Calculated properties

- Mo(110)-(2×1) with 0.5 ML of O in threefold hollow sites, B atom (in BH2; bonded to 2 H, and to O of the surface) of reacted B2H6 (split into B2H5 (on Mo and O) and H (on Mo)), areal coverage of 0.89 per square nanometer: r2SCAN+rVV10 (remark: other products may be lower) bond length B-H 1.20 Å, bond length B-O (to the surface) 1.46 Å, height above the adsorbate-free surface's top heavy atom 1.6 Å
- wurtzite BeO [P63mc], B on Be's site next to interstitial H, charge -2, C1 symmetry: HSE06 at r2SCAN's lattice bond length B-H (at the defect) 1.140 Å
- cubic GaAs, B–H complex (B$_{Ga}$–H$_{i}$), trigonal C_3v center, charge q = 0: RPBE at r2SCAN's lattice bond length B-H (at the defect, 64-site cell, one k-point) 1.244 Å